First-principles data

Formula & Space group & System & Functional & Remark & Result \\
\hline
TaNb$_{2}$Mo$_{8}$ & C2/m & biaxial ε$_{∥}$ = +2%, (001) plane & r2SCAN+SOC & - & DOS within ~0.4 eV of E$_{F}$ 0.505 states/eV per atom \\
RuWMoO$_{8}$ & Cm & - & PBEsol & - & DOS within ~0.4 eV of E$_{F}$ 0.251 states/eV per atom \\
LaMnRuP$_{2}$ & C2 & - & vdW-DF-C09 & - & DOS within ~0.4 eV of E$_{F}$ 0.672 states/eV per atom \\
HfNb3O8 & R-3m & +2% biaxial strain in the (0001) plane & rSCAN & - & DOS within ~0.4 eV of E$_{F}$ 0.624 states/eV per atom \\
AmS2 & P21/m & - & LDA & not the ground state & DOS within ~0.4 eV of E$_{F}$ 1.531 states/eV per atom; max. atomic spin moment m$_{s}$ 5.698 μ_B \\
La3Cr2N6 & I4/mmm & no spin & r2SCAN & - & DOS within ~0.4 eV of E$_{F}$ 0.665 states/eV per atom; total energy with respect to the ferromagnetically initialized calculation 224.5 meV per Cr atom \\
TiZr$_{6}$Bi & P3 & - & r2SCAN & - & DOS within ~0.4 eV of E$_{F}$ 1.341 states/eV per atom; energy difference ΔE with respect to the Pm$\bar{3}$ ordered configuration -4.952 meV atom⁻¹ \\
HfZr$_{3}$Pb$_{2}$As$_{2}$ & P$\bar{6}$m2 & - & HSEsol+SOC & - & DOS within ~0.4 eV of E$_{F}$ 0.594 states/eV per atom \\
Gd2AgPtAl8Ge4 & C2/m & - & HSEsol & - & DOS within ~0.4 eV of E$_{F}$ 0.173 states/eV per atom; degree of spin polarisation around E$_{F}$ 8.29 %; max. atomic spin moment m$_{s}$ 7.105 μ_B \\
PtSbS & P2$_{1}$3 & at 4 GPa & r2SCAN & - & DOS within ~0.4 eV of E$_{F}$ 0.396 states/eV per atom \\
Zr2TiPt4Si4 & Immm & - & LDA & - & DOS within ~0.4 eV of E$_{F}$ 0.414 states/eV per atom \\
TaNbNi$_{2}$Si$_{2}$ & Pmn2$_{1}$ & at 4 GPa & vdW-DF-cx & - & DOS within ~0.4 eV of E$_{F}$ 0.582 states/eV per atom \\
HgScAu & Cmcm & - & HSE06 & - & DOS within ~0.4 eV of E$_{F}$ 0.433 states/eV per atom; relative energy E$_{rel}$ (reference: P$\bar{6}$2m structure) -23.66 meV atom⁻¹ \\
Ti$_{2}$AsPSe$_{8}$ & C2/m & (001) plane strained biaxially by -3.6%, remaining dimensions unchanged & HSE06+D3(BJ) & - & DOS within ~0.4 eV of E$_{F}$ 0.231 states/eV per atom \\
TaNb$_{3}$Pt$_{8}$ & Immm & - & HSE12s & - & DOS within ~0.4 eV of E$_{F}$ 0.328 states/eV per atom \\
Ba$_{2}$CoOsO$_{6}$ & P4/mmm & P4/mmm ordering, 67% unlike pairs & LDA & - & DOS within ~0.4 eV of E$_{F}$ 0.655 states/eV per atom; degree of spin polarisation around E$_{F}$ -13.88 %; max. atomic spin moment m$_{s}$ 2.312 μ_B \\
La$_{4}$Sc$_{4}$Ge$_{4}$CN & Cmmm & - & r2SCAN & - & DOS within ~0.4 eV of E$_{F}$ 0.488 states/eV per atom \\
Sr$_{2}$Mg$_{2}$ZnHg$_{3}$Si$_{4}$ & Cm & constrained to the Sr$_{2}$Mg$_{2}$ZnCu$_{3}$Si$_{4}$ lattice & PBEsol & - & DOS within ~0.4 eV of E$_{F}$ 0.178 states/eV per atom; G$_{Hill}$ 44.40 GPa; Hill-averaged Young's modulus 117.4 GPa; ν (Hill average) 0.322; v$_{L}$ (polycrystal) 4.707 km/s; polycrystalline shear wave velocity 2.411 km/s \\
La$_{3}$Y$_{3}$P$_{2}$As$_{4}$ & C2 & - & PBEsol & - & DOS within ~0.4 eV of E$_{F}$ 0.166 states/eV per atom \\
Pd$_{3}$TaTeSe$_{7}$ & Pm & uniaxially strained by -2.4% along [001] & mBEEF & - & DOS within ~0.4 eV of E$_{F}$ 0.399 states/eV per atom \\
TiNb$_{3}$S$_{8}$ & P$\bar{3}$m1 & biaxial ε$_{∥}$ = -3%, (0001) plane & HSE06+D3(BJ) & - & DOS within ~0.4 eV of E$_{F}$ 0.288 states/eV per atom \\
Fe$_{2}$Ni$_{5}$Pd$_{5}$ & Pmm2 & Pmm2 ordering, 38% unlike pairs & r2SCAN & - & DOS within ~0.4 eV of E$_{F}$ 0.799 states/eV per atom; degree of spin polarisation around E$_{F}$ -66.02 %; max. atomic spin moment m$_{s}$ 3.368 μ_B; E − E(Pmmm order, 67% unlike pairs) 8.792 meV atom⁻¹ \\
Ba$_{2}$Pd$_{3}$P$_{3}$ & Immm & constrained to the Ba$_{2}$Pd$_{3}$As$_{3}$ lattice & PBEsol & - & DOS within ~0.4 eV of E$_{F}$ 0.414 states/eV per atom \\
Zr$_{6}$MnAu & Cmmm & - & r2SCAN & - & DOS within ~0.4 eV of E$_{F}$ 0.974 states/eV per atom; energy difference ΔE with respect to the I4/mmm ordered configuration -45.57 meV atom⁻¹ \\
lanthanum chromate(V) & I4$_1$/a & ↑↓↑↓ spin stacking of (001) planes & TASK & - & DOS within ~0.4 eV of E$_{F}$ 0.366 states/eV per atom; max. atomic spin moment m$_{s}$ 1.095 μ_B \\
LaFeSnN & P4/nmm & magnetic ordering: ferromagnetic & PBEsol & - & DOS within ~0.4 eV of E$_{F}$ 0.463 states/eV per atom; degree of spin polarisation around E$_{F}$ -22.56 %; max. atomic spin moment m$_{s}$ 2.162 μ_B \\
Ni2AlIn & Pmma & +3.6% shear strain between [010] and [100] & HSE06 & - & DOS within ~0.4 eV of E$_{F}$ 0.324 states/eV per atom; strain-induced change in total energy 2.978 meV atom⁻¹; shear stress τ 1.704 GPa \\
Zr4Ti4ZnAg3 & I4mm & - & r2SCAN & - & DOS within ~0.4 eV of E$_{F}$ 0.823 states/eV per atom \\
Hf$_{3}$TaS$_{5}$Te$_{3}$ & P3m1 & - & MS-PBEl & - & DOS within ~0.4 eV of E$_{F}$ 0.345 states/eV per atom \\
C$_{13}$H$_{6}$Te$_{12}$ & P$\bar{1}$ & - & rVV10 & - & DOS within ~0.4 eV of E$_{F}$ 0.126 states/eV per atom \\
Sn$_{3}$Se$_{4}$ & Pbam & - & r2SCAN & - & DOS within ~0.4 eV of E$_{F}$ 0.114 states/eV per atom \\
WCrSi4C6 & P3m1 & +0.8% biaxial strain in the (0001) plane & r2SCAN & - & DOS within ~0.4 eV of E$_{F}$ 0.189 states/eV per atom; degree of spin polarisation around E$_{F}$ 16.32 %; max. atomic spin moment m$_{s}$ 2.258 μ_B; strain-induced change in total energy 2.240 meV atom⁻¹; average in-plane normal stress (+ tensile, − compressive) 4.121 GPa \\